1. C18H17F3N2 (space group #2): r²SCAN+rVV10 shifted to the HSE06 gap index of refraction at 589 nm along a principal axis tilted 25° from b 1.67, principal refractive index at 589 nm (40° from a) 1.77, 589 nm refractive index for polarization 38° off the c-axis 2.06
2. PSe3Cl (space group #4): r²SCAN+SOC r2SCAN band gap with spin-orbit coupling 1.93 eV
3. Ni3Au5 (space group #65): r²SCAN net spin moment 0.00 μB per atom
4. CoPd2Pt (space group P4/mmm): r²SCAN magnitude of the Pd quadrupole coupling constant 22.4 MHz, highest pure quadrupole resonance frequency of palladium 6.73 MHz
5. RbScSiO4 (space group #11): r²SCAN ΔE(VB1–VB2) 0.14 eV
6. V6CuAl5 (space group #71): r²SCAN volume 14.3 Å³ per atom
7. Sc2ZrRu2 (space group #65): r²SCAN (ρλ)_max (worst transport axis) 20.2 ×10⁻¹⁶ Ω m²
8. orthorhombic Ni4Nb2O9 (space group #60): r²SCAN+U ⟨q_Bader⟩(Ni) 1.35 e, ⟨q_Bader⟩(Nb) 2.83 e, ⟨q_Bader⟩(O) -1.23 e
9. LaCuSe2 (space group #14): r²SCAN+SOC VB spin splitting 0.00 meV, valence-band spin-splitting strength αv 0.00 eV Å, energy separation of the spin-split conduction bands 0.00 meV, spin-splitting parameter α of the conduction band 0.00 eV Å
10. La8Ru3Ir (space group #8): r²SCAN plasma energy 1.61 eV, Fermi-surface rms average of vF 2.21 ×10⁵ m/s, product of resistivity and mean free path 45.4 ×10⁻¹⁶ Ω m², min. plasma freq. 1.35 eV, ωp,max 1.83 eV, resistivity–mean free path product along the best axis 38.4 ×10⁻¹⁶ Ω m²
11. AgPt2O6 (space group #162): r²SCAN absolute local spin moment on Ag including SOC 0.16 Bohr magnetons
12. BaSrSn3 (space group #63): r²SCAN second-order elastic constant C11 53.9 GPa, second-order elastic constant C12 17.0 GPa, second-order elastic constant C13 20.6 GPa, second-order elastic constant C22 58.4 GPa, second-order elastic constant C23 27.0 GPa, second-order elastic constant C33 68.9 GPa
13. Y6SnS5 (space group #12): HSE06 theoretical E_gap with SO coupling 0.00 eV
14. La5Rh3In2 (space group #199): r²SCAN density ρ 7.69 g/cm3
15. Sc2Te5O13 (space group #2): r²SCAN+rVV10 ΔE(VB1–VB2) 0.01 eV
16. ScTe2 (space group #71): r²SCAN+rVV10 Sc 3d PDOS at EF (states/eV/Sc atom) 0.21, Te 5s PDOS at EF (states/eV/Te atom) 0.009, Te 5p PDOS at EF (states/eV/Te atom) 0.30